Computed values

VWSe2Te2 (space group P-6m2, no. 187), substitutional Sb on the Se site, sublattice concentration 1/8 by LDA → density of states within about 0.4 eV of the Fermi level 0.510 states/eV per atom, spin polarisation near the Fermi level -10.42 %, net spin moment of the cell 2.738 μB, largest spin moment on one atom 0.790 μB
MoSi3C4 (space group P3m1, no. 156) by rSCAN → density of states within about 0.4 eV of the Fermi level 0.214 states/eV per atom
Nb2SrBaO6 (space group P4/mmm, no. 123), neutral O vacancy (site 2 of 3), periodic cell with 30 atoms by GGA-PBEsol → density of states within about 0.4 eV of the Fermi level 0.279 states/eV per atom
SiSn (space group R3m, no. 160), substitutional Ga on the Si site (site 5 of 5), dopant: Ga, 6.67% by GGA-PBE → density of states within about 0.4 eV of the Fermi level 0.188 states/eV per atom
AlTiSi (space group Fdd2, no. 43) by GGA-PBEsol → density of states within about 0.4 eV of the Fermi level 0.773 states/eV per atom
NiPdSi2 (space group Pmn2_1, no. 31), neutral Si vacancy (site 2 of 2), periodic cell with 32 atoms by vdW-DF → density of states within about 0.4 eV of the Fermi level 0.277 states/eV per atom
NbTiO4 (space group P-42_1m, no. 113), neutral Ti antisite on the Nb site, periodic cell with 24 atoms by GGA-PBE (remark: doubtful) → density of states within about 0.4 eV of the Fermi level 0.454 states/eV per atom
Lu2Co5RuB4 (space group Cmmm) by GGA-PBE → density of states within about 0.4 eV of the Fermi level 0.585 states/eV per atom
germanium (space group P6_3/mmc, no. 194), Ag on a lattice site (site 1 of 2), sublattice concentration 1/36 by GGA-PBEsol → density of states within about 0.4 eV of the Fermi level 0.459 states/eV per atom
SnSi3C2Ge2 (space group P3m1, no. 156), substitutional Sb on the Sn site, sublattice concentration 1/4 by LDA → density of states within about 0.4 eV of the Fermi level 0.164 states/eV per atom
Ni10HfCa (space group P6/mmm, no. 191) by revPBE → density of states within about 0.4 eV of the Fermi level 1.096 states/eV per atom, spin polarisation near the Fermi level -24.13 %, largest spin moment on one atom 0.324 μB
CSi3 (space group P-4m2, no. 115) by GGA-PBE → density of states within about 0.4 eV of the Fermi level 0.118 states/eV per atom